Computed values

Task: estimate the TASK result for a V_In defect in the vicinity of the interface between Al2O3 and the As-terminated (001) surface of In0.5Ga0.5As (8.4 Å into the In0.5Ga0.5As from interface 2, the lower As-terminated (001) face of In0.5Ga0.5As against Al2O3, at a site bonded to 4 As) (remark: one site in one model; one charge is only metastable; the defect moves or rebonds away from this site; a broken-symmetry spin state; the same calculation in HSE06 missed its lab check).
Answer: thermodynamic charge transition level ε(0/-1) referenced to the In0.5Ga0.5As valence band maximum -0.22 eV